{"formula": "B-Ta2O5", "sg": "C2/c", "case": "interstitial Pd", "xc": "hybrid DFT (HSE06)", "remark": "a further charge may be stable; a lower state may be missing; this method missed its lab check", "most positive thermodynamically stable charge state [e]": 4, "lowest stable charge state [e]": 0.00}